Simulation summary

Crystal; Case; Method; Remark; Separation of the lanthanum atom from its closest neighbor [angstrom]
La atom dissolved interstitially in amorphous Y2Si2O7; q = +1, average of the lowest-energy sites of the cells; DFT (r2SCAN); "this method missed its lab check; a learned potential made the glass"; 2.30